[WC] barium lead titanium oxide BaPbTi2O6 (P4mm) (remark: doubtful): hole effective mass (harmonic mean over directions) = 1.596 mₑ